Mg₂VO₃ (Immm), absolute temperature 300 K / r2SCAN+U / lattice contribution to the thermal conductivity along a within one grain of size 100 nm 22 W m⁻¹ K⁻¹ / b-axis lattice thermal conductivity of a single 100 nm grain 18 W m⁻¹ K⁻¹ / grain-interior phonon thermal conductivity parallel to c at 100 nm grain size 16 W m⁻¹ K⁻¹
ScNbCo₂Bi₂ (Pmn2₁), conduction-band electrons / r2SCAN + spin-orbit coupling (remark: The undoped crystal's own electrons and holes change the coefficient by 10 μV/K or more up to 10¹⁸ per cm³ at 600 K and up to 10¹⁹ at 900 K, and the second set's often at heavier doping and lower temperature too. Those values hang on the gap, and on giving electrons and holes the same relaxation time. HSE06 gives these bands a gap of 1.01 eV) / maximum S²σ/τ at 300 K 16 ×10¹⁰ W/(m K² s) / maximum S²σ/τ at 600 K 37 ×10¹⁰ W/(m K² s) / maximum S²σ/τ at 900 K 50 ×10¹⁰ W/(m K² s)